{"formula": "Zr3Co3ZnHg2", "sg": "No. 38", "xc": "DFT (PBEsol)", "energy of mixing ΔE_mix (reference states: ZrCoZn and ZrCoHg, both in space group P-62m) [meV atom⁻¹]": -17.83, "νH": 0.356, "longitudinal wave velocity of the polycrystalline aggregate [km s⁻¹]": 4.458, "transverse sound velocity vt of the polycrystalline aggregate [km s⁻¹]": 2.110, "θD^el [K]": 279.3}